DFT results

Calculations on the etch step (*Ge)2GeCl2 + Cl2(g) → (*Ge)GeCl3 + *GeCl (Cl2 breaking the Ge-Ge back bond; once the site has reacted with 1 Cl2) on Ge(100)-(2×1), with one Cl on each dimer atom (1.28 nm² cell) with HSE06-D3(BJ)//r2SCAN+rVV10 with a ωB97M-V cluster correction (remark: r2SCAN+rVV10 missed its lab check on barriers; a lower path may exist; includes the strain of a crowded layer) yield an intrinsic activation energy (relative to the adsorbed reactant) of 0.85 eV, an ETS − E_separated reactants of 0.62 eV, a reverse barrier of 2.80 eV and a max_(i<j) (Ej − Ei) along the reaction path of 0.85 eV.
With r2SCAN-D4//ωB97X-D3(BJ), we obtain for the gas-phase dissociative ionization e⁻ + CoCp(CO) → Co(CO)⁺ + Cp + 2 e⁻ (remark: not checked against measurements) a thermochemical threshold at 0 K of 11.14 eV.
Calculations on single V atom on suspended graphene with a one-ring pore (six C atoms removed) and O substituted at its 6 rim sites with rev-vdW-DF2 on r2SCAN+rVV10 geometries (remark: the same calculation in r2SCAN+rVV10 missed its lab check) yield a maximum binding energy over all sites, relative to the free atom (positive = bound) of 3.33 eV and an energy of the most strongly bound site measured from the adatom state on the pristine sheet of -2.06 eV.
Calculations on the etch step *WI + *I → WI2(g) (the W is an adatom, and takes I from the terrace) on W(110) bearing 3.5 terrace I per nm² (1.13 nm² cell) with RPBE//r2SCAN+rVV10 (remark: not checked against measurements; another form of the site takes a further ligand with no barrier; the open-shell product is less sure) yield an overall energy barrier, desorption included (largest energy rise from any state to any later state) of 5.56 eV.
With rev-vdW-DF2, we obtain for CH2NCH2 adsorbed on Si-terminated t-WSi2(112) a nearest surface Si distance from adsorbate C of 1.95 angstrom, a nearest surface Si distance from adsorbate N of 1.76 angstrom, a C–H bond distance in the adsorbate of 1.10 angstrom and a C–N bond distance in the adsorbate of 1.47 angstrom.
Calculations on an In atom (neighbours O at 2.03, 2.07, 2.09, 2.16 and 2.25 Å; nearest metal In at 3.15 Å; 2.83 Å from the defect) at interstitial H (charge +1; as a hydroxyl; nearest metals In at 2.6 Å, Ga at 2.8 Å, In at 2.8 Å, Ga at 3.0 Å and Ga at 3.0 Å) in non-crystalline In-Ga oxide of metal composition In:Ga = 1:1 with HSE06 ΔSCF on r2SCAN geometries (remark: not checked against measurements; a learned potential made the glass; without the cell's charged background, about 0.2 eV higher per unit of positive charge) yield an indium 3d core-level binding energy minus its mean value in the film without defects of 0.46 eV.
With r²SCAN, we obtain for Ge (Fd-3m) doped with 0.781 at.% substitutional Sb (3.4×10²⁰ cm⁻³) (periodic array of neutral dopants, at the undoped r2SCAN lattice) (remark: not checked against measurements; rough, as the carriers share unlike valleys) a calculated energy gap change attributable purely to doping-induced lattice strain of -0.023 eV.
With GGA-PBEsol, we obtain for the anatase polymorph of TiO2 with substitution of 1 Ti by Sc and 1 O by Cl in every 8 formula units (lowest arrangement found, stress-free, space group P1, the ideal anatase cell's axes a ≤ b) (remark: not checked against measurements; functionals give different space groups; the cell is polar, so this may be a frozen ferroelectric's response; includes local shifts around the defects) a formal-charge ionic polarization of 9.1 μC/cm2.
Calculations on an In atom (neighbours O at 2.10, 2.12, 2.14, 2.15 and 2.20 Å; nearest metal Zn at 3.04 Å) in amorphous phase of In-Ga-Zn-O with 2:1:3 cation stoichiometry (defect-free, quenched sample 2) with LAK ΔSCF on r2SCAN geometries (remark: not checked against measurements; a learned potential made the glass) yield an indium 3d core-level binding energy minus its mean value in the film without defects of 0.31 eV.
With r²SCAN, we obtain for an O atom (bonded to 1 In and 2 Ga; 3.37 Å from the defect) at interstitial H (charge -1; as a hydroxyl; nearest metals Zn at 2.5 Å, In at 2.7 Å, Ga at 2.8 Å, In at 2.8 Å and In at 3.0 Å) in amorphous phase of In-Ga-Zn-O with 1:3:2 cation stoichiometry (remark: not checked against measurements; a learned potential made the glass; metals trap two of the electrons, and in HSE06 such forms are almost never as stable as charge +1; includes a lasting rearrangement of the glass; without the cell's charged background, about 0.2 eV higher per unit of positive charge; with the core hole its sign may differ) an O 1s XPS binding energy shift (initial-state approximation) referenced to the mean of all O sites in the defect-free film of -0.04 eV and an O 1s binding energy shift without final-state effects, relative to the same atom in the absence of the defect of -0.04 eV.
With detailed balance with unit sticking on rev-vdW-DF2, we obtain for CH3OH(ads) on Ir(211) (remark: this method missed its lab check on binding energies) a log10 k_des (s⁻¹) at 200 °C of 7.1, a log10 k_des (s⁻¹) at 300 °C of 8.6 and a log10 k_des (s⁻¹) at 400 °C of 9.6.
With DLPNO-CCSD(T)/CBS//B3LYP-D4 plus ωB97M-V/SMD solvation with no outer waters, we obtain for the formation of [Ag(CH2N5)(H2O)] and 4 H2O from [Ag(H2O)5]⁺ and CH2N5⁻ in aqueous solution (ligand, in any protonation state: 5-aminotetrazolate) (remark: the same calculation in ωB97M-V/SMD missed its lab check; the method's mean absolute error on like measurements is 9.5 log units; a structure keeps a stray imaginary mode) a lg K for complex formation at 25 °C of 11.4.
Calculations on an O atom (bonded to 1 In, 1 Ga and 1 Zn at 1.82 to 2.04 Å) in low-density amorphous structure of InGaZnO4 at 4.75 grams per cubic centimetre (defect-free, quenched sample 2) with r2SCAN with semicore states (remark: such values missed their lab check; a learned potential made the glass) yield an electric quadrupole coupling constant C_Q of the O-17 nucleus of 5.55 MHz.
Calculations on the reaction [C4H9S]* + Mo(C6H6)2 → [C4H9S]Mo(C6H6)* + C6H6 at a full inhibitor layer of butanethiol (bound by BuSH → C4H9S* + ½ H2; 5.9 per nm²), less one molecule per cell, on Mo(110) (clean surface) (1.54 nm² cell) with rev-vdW-DF2//r2SCAN+rVV10 (remark: not checked against measurements; a structure isn't fully relaxed; from a constrained structure, not a true saddle; its electronic state is in doubt) yield an energy of the transition state with respect to the separated reactants of 5.06 eV.
With HSE, we obtain for interstitial Mn in diamond cubic Si (space group Fd-3m) (net spin 5 μB at charge +2 and 4 μB at charge +1) (remark: the carrier changes its orbital on the way; from an extrapolated curve; such barriers missed their lab check, and real ones can be far lower) a height of the crossing point above the initial-state minimum in the configuration coordinate diagram, electron capture at q = +2 of 1.27 eV.
With r2SCAN+rVV10, we obtain for a free-standing (211) slab of antipolar orthorhombic (Pbca) Hf0.5Zr0.5O2 with 4 cation layers (indexed on a 10.0 × 5.2 × 5.1 Å cell, Hf and Zr in alternate planes, bare) (remark: the same calculation in HSE06 missed its lab check; the k-mesh can miss a band edge) an E_vac − E_VBM(bulk) on the side with the higher vacuum level of 7.51 eV and an ionization energy (IE) from the bulk VBM to the lower of the two faces' vacuum levels of 7.48 eV.
With PBE0-D3(BJ), we obtain for the gas-phase reaction Cu(acac)(vtms) → Cu(acac) + SiMe3(vinyl) (acac: acetylacetonato, vtms: vinyltrimethylsilane) (remark: this method missed its lab check) an enthalpy of bond dissociation at 298 K of 175.5 kJ mol⁻¹ and an entropy of reaction at 298 K and 1 bar of 184 J/(mol K).
With one-shot HSE06 on r2SCAN+rVV10 orbitals and geometries, we obtain for a substrate-free HfO2 film 12 cation layers thick, cut parallel to the (011) plane of the monoclinic P21/c crystal (bare) (remark: not checked against measurements; the k-mesh can miss a band edge) a VBM depth below the mean vacuum level of the two faces of 7.10 eV, a depth of the conduction band minimum below the vacuum level, averaged over both faces of 1.60 eV and a calculated band gap (counting any surface states) of 5.50 eV.
With r²SCAN, we obtain for the polar Pca2₁ phase of HfO2 with 3.12 cat.% Sc and H on 1.56% of anion sites (stress-free, one quasi-random Hf31ScO63H cell, single domain, axis 1 the long one and 3 along the polarization as counted from fluorite) (remark: not checked against measurements) a stiffness matrix element C11 of 386 GPa, a stiffness matrix element C22 of 411 GPa, a stiffness matrix element C33 of 407 GPa, a stiffness matrix element C23 of 132 GPa, a stiffness matrix element C13 of 111 GPa and a stiffness matrix element C12 of 146 GPa.
Calculations on the cleavage of the Y–O bond by aqueous HF2⁻ in the YF2(H2O)-OY(OH)2(H2O) cluster model of Y2O3 (3 further explicit waters, etchant at 1 mol/L, a path on which the metal first binds the new group) with r2SCAN-D4/SMD//B3LYP-D4 (remark: this method missed its lab check; in ωB97M-V/SMD it lies below a neighboring minimum, so is no barrier from that side; includes the metal's uptake of water; the metal may hold too few waters; forms with a further bridge, which can be much lower, were left out) yield a ΔG(separated reactants → Y-O cleavage TS3) at 25 °C of -104.1 kJ mol⁻¹.
With DD-RSH-CAM, we obtain for a Sn dopant on a Si site (SnSi) in 4H-carborundum (space group P63mc, no. 186) (on the 2b site with 4 C neighbours at a mean 1.89 Å) a single stable charge state of the dopant of 0.00 e.
With rev-vdW-DF2 on r2SCAN+rVV10 geometries, we obtain for a single Ag atom on free-standing 1L 1H-MoS2 with one S vacancy in the upper face at ε = +6% (biaxial tension) (remark: the same calculation in r2SCAN+rVV10 missed its lab check) a maximum binding energy over all sites, relative to the free atom (positive = bound) of 3.05 eV, a transition-state energy for penetration relative to the free atom of -0.19 eV, an energy of the most strongly bound site measured from the adatom state on the pristine sheet of -2.06 eV and a ΔETS for passing through the sheet (ref. adatom on pristine sheet) of 0.80 eV.
Calculations on P21/c ZrO2 with 12.5% of the cations replaced by In and 12.5% by Ta (stress-free, one quasi-random Zr24In4Ta4O64 cell) with r2SCAN+rVV10 yield an effective coordination number of indium of 6.5, an average bond length of In of 2.188 angstrom, an effective coordination number of zirconium of 6.7, an average bond length of Zr of 2.140 angstrom, an effective coordination number of tantalum of 6.5 and an average bond length of Ta of 2.042 angstrom.
Calculations on an H atom (of a hydroxyl; nearest O at 0.979 and 1.97 Å; its O has Zn at 1.93 Å (which has 4 O), Zn at 2.07 Å (4 O), In at 2.43 Å (5 O)) at interstitial H (charge +1; as a hydroxyl; nearest metals Zn at 2.4 Å, Zn at 2.5 Å, In at 2.8 Å, Ga at 3.0 Å and In at 3.1 Å) in amorphous phase of In-Ga-Zn-O with 2:1:2 cation stoichiometry with LAK on r2SCAN geometries (remark: such values missed their lab check, which had only other elements; a learned potential made the glass) yield a ²H quadrupolar coupling constant (C_Q) of 0.255 MHz and an electric field gradient asymmetry parameter of 0.08.